r2SCAN run on monoclinic Ba2O5Y2 (C2/m, monoclinic) finished: Ba 5p electron count per atom (filled states) = 5.9, occupied Ba 5p band center relative to the valence band maximum = -10.91 eV, Y 4d electron count per atom (filled states) = 1.3, occupied Y 4d band center relative to the valence band maximum = -2.01 eV, O 2p electron count per atom (filled states) = 5.1, occupied O 2p band center relative to the valence band maximum = -1.42 eV
r2SCAN+U+rVV10 run on trigonal Br8Cs3Cu2Mn (P-3m1, trigonal) finished: Cs 5p electron count per atom (filled states) = 6.0, cesium 5p band centre (filled states only, Fermi level at zero) = -7.68 eV, Cu 3d electron count per atom (filled states) = 9.6, copper 3d band centre (filled states only, Fermi level at zero) = -1.49 eV, Mn 3d electron count per atom (filled states) = 5.2, manganese 3d band centre (filled states only, Fermi level at zero) = -4.28 eV
r2SCAN+rVV10 run on orthorhombic rubidium pentasulfide (P2_12_12_1, orthorhombic) finished: Rb 4p electron count per atom (filled states) = 6.0, occupied Rb 4p band center relative to the valence band maximum = -10.58 eV, S 3p electron count per atom (filled states) = 4.4, occupied S 3p band center relative to the valence band maximum = -3.10 eV
r2SCAN run on Cr4GaC2S (P-6m2) finished: Cr 3d electron count per atom (filled states) = 4.9, chromium 3d band centre (filled states only, Fermi level at zero) = -2.75 eV, Ga 4s electron count per atom (filled states) = 1.2, gallium 4s band centre (filled states only, Fermi level at zero) = -6.35 eV, Ga 4p electron count per atom (filled states) = 2.1, gallium 4p band centre (filled states only, Fermi level at zero) = -3.19 eV
r2SCAN+U run on monoclinic AmCr2La3O12V2 (P2, monoclinic) finished: O 2p electron count per atom (filled states) = 4.9, occupied O 2p band center relative to the valence band maximum = -4.34 eV
r2SCAN run on orthorhombic Au6Sb2Sn (Fdd2, orthorhombic) finished: Au 5d electron count per atom (filled states) = 9.7, gold 5d band centre (filled states only, Fermi level at zero) = -4.63 eV, Sn 5s electron count per atom (filled states) = 1.6, tin 5s band centre (filled states only, Fermi level at zero) = -7.55 eV, Sn 5p electron count per atom (filled states) = 2.7, tin 5p band centre (filled states only, Fermi level at zero) = -3.89 eV
r2SCAN+U run on trigonal O6Ta2V (P-31m, trigonal) finished: Ta 5d electron count per atom (filled states) = 2.3, occupied Ta 5d band center relative to the valence band maximum = -6.29 eV, V 3d electron count per atom (filled states) = 3.4, occupied V 3d band center relative to the valence band maximum = -0.60 eV, O 2p electron count per atom (filled states) = 4.9, occupied O 2p band center relative to the valence band maximum = -4.93 eV
r2SCAN run on monoclinic AuLi5O4 (C2/m, monoclinic) finished: Au 5d electron count per atom (filled states) = 8.8, occupied Au 5d band center relative to the valence band maximum = -4.02 eV, O 2p electron count per atom (filled states) = 5.3, occupied O 2p band center relative to the valence band maximum = -2.17 eV
r2SCAN run on HfCrSi (Pnma) finished: Hf 5d electron count per atom (filled states) = 3.2, hafnium 5d band centre (filled states only, Fermi level at zero) = -2.30 eV, Cr 3d electron count per atom (filled states) = 5.1, chromium 3d band centre (filled states only, Fermi level at zero) = -1.98 eV, Si 3p electron count per atom (filled states) = 3.1, silicon 3p band centre (filled states only, Fermi level at zero) = -3.27 eV
r2SCAN run on orthorhombic GdPdSn (Pnma, orthorhombic) finished: Gd 5d electron count per atom (filled states) = 2.0, gadolinium 5d band centre (filled states only, Fermi level at zero) = -2.31 eV, Gd 4f electron count per atom (filled states) = 7.1, gadolinium 4f band centre (filled states only, Fermi level at zero) = -5.59 eV, Pd 4d electron count per atom (filled states) = 9.3, palladium 4d band centre (filled states only, Fermi level at zero) = -3.28 eV
r2SCAN+rVV10 run on orthorhombic Cl3IZn2 (Pmm2, orthorhombic) finished: Zn 3d electron count per atom (filled states) = 10, occupied Zn 3d band center relative to the valence band maximum = -7.07 eV, I 5p electron count per atom (filled states) = 5.5, occupied I 5p band center relative to the valence band maximum = -2.37 eV, Cl 3p electron count per atom (filled states) = 5.7, occupied Cl 3p band center relative to the valence band maximum = -3.73 eV
r2SCAN+rVV10 run on triclinic C5H11Cl2NO2PtS (P1, triclinic) finished: Cl 3p electron count per atom (filled states) = 5.5, occupied Cl 3p band center relative to the valence band maximum = -2.01 eV
r2SCAN run on tetragonal Ca2Ga4Ir3Zn (P-4m2, tetragonal) finished: Ga 4p electron count per atom (filled states) = 2.4, gallium 4p band centre (filled states only, Fermi level at zero) = -3.42 eV
r2SCAN run on hexagonal CeInNi (P-62m, hexagonal) finished: In 5s electron count per atom (filled states) = 1.1, indium 5s band centre (filled states only, Fermi level at zero) = -5.68 eV, In 5p electron count per atom (filled states) = 2.1, indium 5p band centre (filled states only, Fermi level at zero) = -2.21 eV
r2SCAN run on hexagonal Gd2PdSi3 (P6/mmm, hexagonal) finished: Gd 5d electron count per atom (filled states) = 2.2, gadolinium 5d band centre (filled states only, Fermi level at zero) = -2.67 eV, Gd 4f electron count per atom (filled states) = 7.0, gadolinium 4f band centre (filled states only, Fermi level at zero) = -5.45 eV, Pd 4d electron count per atom (filled states) = 9.2, palladium 4d band centre (filled states only, Fermi level at zero) = -4.05 eV
r2SCAN+rVV10 run on monoclinic BrCuTe2 (P2_1/c, monoclinic) finished: Cu 3d electron count per atom (filled states) = 9.8, occupied Cu 3d band center relative to the valence band maximum = -1.59 eV, Te 5s electron count per atom (filled states) = 1.9, occupied Te 5s band center relative to the valence band maximum = -11.40 eV, Te 5p electron count per atom (filled states) = 4.0, occupied Te 5p band center relative to the valence band maximum = -3.13 eV
r2SCAN run on hexagonal AlNbPt (P6_3/mmc, hexagonal) finished: Nb 4d electron count per atom (filled states) = 4.2, niobium 4d band centre (filled states only, Fermi level at zero) = -2.75 eV, Pt 5d electron count per atom (filled states) = 8.9, platinum 5d band centre (filled states only, Fermi level at zero) = -4.37 eV, Al 3p electron count per atom (filled states) = 2.3, aluminum 3p band centre (filled states only, Fermi level at zero) = -3.85 eV
r2SCAN run on rhombohedral Au2NiSc4Zn (R-3m, rhombohedral) finished: Sc 3d electron count per atom (filled states) = 2.0, scandium 3d band centre (filled states only, Fermi level at zero) = -2.16 eV, Ni 3d electron count per atom (filled states) = 8.9, nickel 3d band centre (filled states only, Fermi level at zero) = -1.88 eV, Au 5d electron count per atom (filled states) = 9.5, gold 5d band centre (filled states only, Fermi level at zero) = -5.40 eV
r2SCAN run on hexagonal AsBiC2Zr4 (P-6m2, hexagonal) finished: Zr 4d electron count per atom (filled states) = 2.9, C 2p electron count per atom (filled states) = 3.3, carbon 2p band centre (filled states only, Fermi level at zero) = -3.19 eV, Bi 6s electron count per atom (filled states) = 1.7, bismuth 6s band centre (filled states only, Fermi level at zero) = -11.65 eV, Bi 6p electron count per atom (filled states) = 3.4
r2SCAN+U run on rhombohedral CoMgMn3O8 (R-3m, rhombohedral) finished: Co 3d electron count per atom (filled states) = 7.2, occupied Co 3d band center relative to the valence band maximum = -2.43 eV, Mn 3d electron count per atom (filled states) = 4.8, occupied Mn 3d band center relative to the valence band maximum = -4.29 eV, O 2p electron count per atom (filled states) = 5.0, occupied O 2p band center relative to the valence band maximum = -3.29 eV
r2SCAN+rVV10 run on orthorhombic Cs2O3Sn2 (Pnma, orthorhombic) finished: Cs 5p electron count per atom (filled states) = 5.9, occupied Cs 5p band center relative to the valence band maximum = -8.26 eV, Sn 5s electron count per atom (filled states) = 1.3, occupied Sn 5s band center relative to the valence band maximum = -4.37 eV, Sn 5p electron count per atom (filled states) = 1.5, occupied Sn 5p band center relative to the valence band maximum = -2.32 eV
r2SCAN run on ScFe6P4 (P-6m2) finished: Sc 3d electron count per atom (filled states) = 2.0, scandium 3d band centre (filled states only, Fermi level at zero) = -2.98 eV, Fe 3d electron count per atom (filled states) = 6.9, iron 3d band centre (filled states only, Fermi level at zero) = -2.46 eV, P 3p electron count per atom (filled states) = 3.8, phosphorus 3p band centre (filled states only, Fermi level at zero) = -5.18 eV
r2SCAN+rVV10 run on orthorhombic MoNbTe8V2 (Pmm2, orthorhombic) finished: Nb 4d electron count per atom (filled states) = 4.3, niobium 4d band centre (filled states only, Fermi level at zero) = -2.19 eV, V 3d electron count per atom (filled states) = 3.9, vanadium 3d band centre (filled states only, Fermi level at zero) = -1.80 eV, Mo 4d electron count per atom (filled states) = 5.4, molybdenum 4d band centre (filled states only, Fermi level at zero) = -2.17 eV
r2SCAN+U run on monoclinic Am3Fe4O12Sr (Pm, monoclinic) finished: O 2p electron count per atom (filled states) = 5.0, oxygen 2p band centre (filled states only, Fermi level at zero) = -3.46 eV